Simulation summary

## N in fcc Ir (at the Σ3 (112)[1-10] STGB), interstitial, 5.52 solute atoms per nm²
PBEsol with spin–orbit coupling + Landauer transport results
remark: the same calculation in r2SCAN missed its lab check on pure metals' clean boundaries; the solute changed the boundary's structure; may not be converged
change in specific resistance relative to the clean grain boundary: 0.072 fΩ m²
specific resistance: 0.674 fΩ m²
R̄: 56.2 %
area-normalised Landauer conductance, G/A: 0.8334 ×10¹⁵ S/m²

## B at the Σ13 (510)[001] symmetric tilt grain boundary in bcc W, interstitial, 1.3 solute atoms per nm²
LAK + Landauer transport results
remark: the same calculation in r2SCAN missed its lab check on pure metals' clean boundaries; may not be converged
change in specific resistance relative to the clean grain boundary: -0.066 fΩ m²
specific resistance: 0.791 fΩ m²
R̄: 38.1 %
area-normalised Landauer conductance, G/A: 0.4813 ×10¹⁵ S/m²

## Ag at the bcc Mo Σ5(001) twist boundary, substituting for Mo, 1.01 solute atoms per nm²
LAK + Landauer transport results
remark: the same calculation in r2SCAN missed its lab check on pure metals' clean boundaries; may not be converged
change in specific resistance relative to the clean grain boundary: 0 fΩ m²
specific resistance: 1.19 fΩ m²
R̄: 58.8 %
area-normalised Landauer conductance, G/A: 0.4933 ×10¹⁵ S/m²

## titanium replacing aluminum at a Σ9 (221)/[1-10] symmetrical tilt grain boundary in NiAl with the CsCl structure, 4.06 solute atoms per nm²
PBEsol + Landauer transport results
remark: the same calculation in r2SCAN missed its lab check on pure metals' clean boundaries; a lower structure may exist; may not be converged
change in specific resistance relative to the clean grain boundary: 0.25 fΩ m²
specific resistance: 1.31 fΩ m²
R̄: 58.3 %
area-normalised Landauer conductance, G/A: 0.4437 ×10¹⁵ S/m²